First-principles data

According to PET-OMat-S (machine-learned potential), tetragonal CdHg₄S₂Se₃ (space group #119) has a lowest zone-centre optic mode frequency (negative when imaginary) of 19.75 cm⁻¹.